Simulation summary

compound & space group & case & functional & remark & result \\
\hline
Bi1 Ca1 K1 O5 Sr1 & Imm2 & - & r2SCAN+D4 & - & cell volume per atom 16.1 Å³ per atom \\
BaCu2P2 & I4/mmm & - & MACE-MPA-0 (machine-learned potential) & without LO-TO splitting & ω$_{max}$(Γ) 237 cm-1 \\
cobalt distannide & I4/mcm & Co-site Pd, 1 in 8 & r2SCAN & - & DOS near E$_{F}$ (about ±0.4 eV) 0.472 states/eV per atom \\
ScPd8 & C2/m & - & r2SCAN & - & cell volume per atom 15.3 Å³ per atom \\
Ag2 S1 Te2 & P$\bar{1}$ & Te-site Se (next to 3 Ag and 1 Te), 1 in 12 & r2SCAN & - & DOS near E$_{F}$ (about ±0.4 eV) 0.384 states/eV per atom \\
Co4NiCu2 & R3m & (11-20) surface, 4.9 Å film & r2SCAN & - & computed energy band gap 0.00 eV \\
Si3 Y1 & I4/mmm & Y-site Mo (site 2 of 2), 6.25% Mo & HSE06 & - & DOS near E$_{F}$ (about ±0.4 eV) 0.288 states/eV per atom \\
ScHf2Zr4 & R-3m & (11-20) surface, 6.4 Å film & r2SCAN & - & DOS near E$_{F}$ (about ±0.2 eV) 1.034 states/eV per atom \\